SiO2 on (001) silicon (model 2), Si atom (bonded to 1 O at 1.71 Å and 3 Si at 2.33 to 2.41 Å; 4.4 Å from the defect's centre; 2.7 Å into the Si from the interface) at a regular Si-Si bond with added H (charge +1; 1.9 Å into the Si from the interface) in a stack by HSE06 (remark: one small model of the interface) -> ground-state intrinsic atomic orbital charge q_IAO of Si 0.55 e